{"compound": "hexagonal Y3Pd3Ag2", "space_group": "P63/mcm, no. 193", "system": "neutral Ag on the Y site, supercell size: 32 atoms, reference: pure elements", "method": "HSE06 hybrid DFT", "remark": "doubtful: it includes the strain energy of another functional's geometry", "defect formation enthalpy ΔHf [eV]": 1.36}
{"compound": "trigonal K2MgCoH6", "space_group": "P-3, no. 147", "system": "neutral H vacancy, supercell size: 30 atoms, reference: pure elements", "method": "PET-OMat-S (machine-learned potential)", "defect formation enthalpy ΔHf [eV]": 0.37}
{"compound": "CeNi2P2", "space_group": "I4/mmm", "system": "neutral Ni-on-P antisite, 25-atom cell", "method": "r2SCAN meta-GGA", "average outward breathing displacement of the defect's nearest neighbours [Å]": 0.064, "greatest distance moved by any host atom [Å]": 0.077}
{"compound": "K2PbCr2O8", "space_group": "R-3m", "system": "neutral Pb-on-Cr antisite, 26-atom cell, from the pure elements", "method": "r2SCAN meta-GGA", "remark": "doubtful: the cell's symmetry or starting geometry may have kept it from a lower structure", "defect formation enthalpy ΔHf [eV]": 10.13}
{"compound": "rhombohedral Co2CuAl2", "space_group": "R-3m, no. 166", "system": "neutral Cu vacancy, 35-atom supercell", "method": "r2SCAN meta-GGA", "electronic density of states near the Fermi level (within about 0.4 eV) [states/eV per atom]": 0.619, "spin polarisation in the vicinity of the Fermi level [%]": -41.02, "net μ_spin per cell [Bohr magnetons]": 21.03, "largest local magnetic moment (spin contribution) [Bohr magnetons]": 1.657}
{"compound": "Ir2CoNi", "system": "(100) film, ~7 Å thick, outermost Co replaced by Pt", "method": "r2SCAN meta-GGA", "remark": "doubtful", "WF [eV]": 5.43}
{"compound": "InGa6Sb7", "space_group": "Cm", "system": "neutral In-on-Ga antisite (site 5 of 6), 42-atom cell", "method": "HSE06 hybrid DFT", "calculated widest band gap in the vicinity of the Fermi level [eV]": 0.483, "calculated electronic gap between occupied and empty levels [eV]": 0.483}
{"compound": "triclinic ordered ReS0.5Se1.5", "space_group": "P-1, no. 2", "system": "sheet, thickness 1 layer", "method": "MS0", "calculated Eg (direct) [eV]": 1.471}
{"compound": "Cu2SiSe3", "space_group": "Cc", "method": "r2SCAN meta-GGA", "ΔHf [eV per atom]": -0.36}
{"compound": "triclinic B2TeSeS2", "space_group": "P-1, no. 2", "method": "r2SCAN meta-GGA", "remark": "doubtful: it includes the strain energy of another functional's geometry", "ΔHf [eV per atom]": -0.21}
{"compound": "orthorhombic Rh2InP", "space_group": "Pmmn, no. 59", "system": "(100) facet, 7.1 Å thick", "method": "PET-OMAD-S (machine-learned potential)", "specific surface energy [J/m^2]": 1.48}
{"compound": "BaSr15", "space_group": "P4/mmm", "system": "neutral Sr vacancy (site 5 of 7), 32-atom cell, Sr-rich", "method": "DFT (PBEsol)", "defect formation enthalpy ΔHf [eV]": 1.09}
{"compound": "Au2Cu", "space_group": "P-62m", "method": "r2SCAN+D3(BJ)", "volume [Å3/atom]": 15.3}
{"compound": "hexagonal LaCoZn", "space_group": "P-62m, no. 189", "system": "(10-10) facet, 12.1 Å thick", "method": "r2SCAN+rVV10", "calculated energy band gap [eV]": 0.00}
{"compound": "monoclinic Mg2Hg2TeSe3", "space_group": "Pm, no. 6", "method": "DFT (PBEsol)", "volume [Å3/atom]": 29.1}
{"compound": "tetragonal Rb2NbO3F", "space_group": "I4mm, no. 107", "system": "(100) facet, 10.0 Å thick", "method": "HSE06 hybrid DFT", "specific surface energy [J/m^2]": 0.56}
{"compound": "orthorhombic Hg3STe2", "space_group": "Imm2, no. 44", "system": "(010) facet, 6.7 Å thick", "method": "HSE06 hybrid DFT", "electron affinity χ [eV]": 4.00}
{"compound": "Au8Ag3Ga2", "space_group": "Cmmm", "system": "neutral Ag vacancy (12-fold site), 26-atom cell, from the pure elements", "method": "DFT (PBEsol)", "defect formation enthalpy ΔHf [eV]": 0.65}
{"compound": "tetragonal Ba2InO3F", "space_group": "P4/nmm, no. 129", "system": "(100) facet, 8.3 Å thick", "method": "DFT (PBEsol)", "electron affinity χ [eV]": 2.70}
{"compound": "monoclinic Pd3Ni2", "space_group": "C2/c, no. 15", "method": "DFT (PBEsol)", "longitudinal sound velocity vl (polycrystalline) [km/s]": 5.207, "shear sound speed (polycrystalline) [km/s]": 2.506, "Debye temperature (elastic) [K]": 356.2}
{"compound": "monoclinic ordered GaAs0.5Sb0.5", "space_group": "Cm, no. 8", "system": "Al on the Ga site (site 4 of 8), site fraction 1/24", "method": "r2SCAN meta-GGA", "substitutional energy [eV]": -0.09}
{"compound": "Co3PtNi2", "space_group": "C2/m", "method": "HSE12s", "calculated energy band gap [eV]": 0.00}
{"compound": "monoclinic CoTi2S4", "space_group": "C2/m, no. 12", "system": "(010) facet, 6.6 Å thick", "method": "HSE06 hybrid DFT", "WF [eV]": 4.79}
{"compound": "tetragonal Hf2Pt9Sb", "space_group": "P4/mmm, no. 123", "system": "vanadium on the Hf site, site fraction 1/4", "method": "HSE06 hybrid DFT", "electronic density of states near the Fermi level (within about 0.4 eV) [states/eV per atom]": 0.245, "spin polarisation in the vicinity of the Fermi level [%]": 7.22, "net μ_spin per cell [Bohr magnetons]": 2.048, "largest local magnetic moment (spin contribution) [Bohr magnetons]": 1.971}
{"compound": "Zr2NbSi2", "space_group": "P4/mbm", "system": "neutral Zr vacancy, 30-atom cell", "method": "DFT (PBEsol)", "electronic density of states near the Fermi level (within about 0.4 eV) [states/eV per atom]": 0.571}
{"compound": "rhombohedral VSn2S6", "space_group": "R-3, no. 148", "method": "r2SCAN+D3(BJ)", "volume [Å3/atom]": 21.3}
{"compound": "monoclinic CaNi2In2", "space_group": "C2/m, no. 12", "method": "PBEsol+DMFT", "largest screened d-shell local moment in the paramagnetic phase [Bohr magnetons]": 0.079, "largest instantaneous d-shell magnetic moment [Bohr magnetons]": 0.947, "quasiparticle mass enhancement": 1.282}
{"compound": "hexagonal Ti4InSbN2", "space_group": "P-6m2, no. 187", "method": "EV93", "electronic density of states near the Fermi level (within about 0.4 eV) [states/eV per atom]": 0.613}
{"compound": "orthorhombic TlNiO3", "space_group": "Pnma, no. 62", "system": "(001) facet, 10.4 Å thick", "method": "PET-OMat-S (machine-learned potential)", "specific surface energy [J/m^2]": 0.89}
{"compound": "tetragonal Y4CSn2", "space_group": "I4/mmm, no. 139", "system": "Ga on the Sn site, site fraction 1/10", "method": "HSE06 hybrid DFT", "substitutional energy [eV]": 1.14}
{"compound": "TaGa2Al", "space_group": "I4/mmm", "method": "optB88-vdW", "electronic density of states near the Fermi level (within about 0.2 eV) [states/eV per atom]": 0.193, "average Fermi velocity [10⁵ m/s]": 3.546}
{"compound": "TiPd4Al3", "space_group": "R-3m", "system": "(11-20) surface, 10.9 Å film", "method": "HSE06 hybrid DFT", "WF [eV]": 4.57}